Compound	Space group	Case	Theory	Calculated lowest direct bandgap [eV]
CdAlAsS	R3m	-	r2SCAN+rVV10	1.708
RbK3Na2As2	P3m1	-3% uniaxial strain along [11-20]	vdW-DF-cx	0.266